Computed values

Q: What does DFT-r2SCAN give for AgAu2Bi (P4/mmm)?
A: The mean Bader basin volume V_Bader of Ag is 17.5 Å³, the mean Bader basin volume V_Bader of Au is 21.3 Å³ and the mean Bader basin volume V_Bader of Bi is 21.5 Å³.